| Crystal | Case | Theory | Remark | Result |
|---|---|---|---|---|
| V_O + NH complex near the a-Al2O3/a-In3GaZn2O8 interface | in the amorphous Al2O3, 0.4 Å away from interface 1 | HISS | one site in one model; shallow levels aren't counted | most stable charge state over the full EF range of the a-In3GaZn2O8 bandgap 0.00 e |
| a-InGaZnO4 (low density, 4.75 g/cc) | In atom (bonded to 4 O at 2.01 to 2.07 Å), melt-quench model no. 2, without defects | r2SCAN with semicore states | such values missed their lab check, which had only other elements; a learned potential made the glass | QCC C_Q for In-115 283 MHz |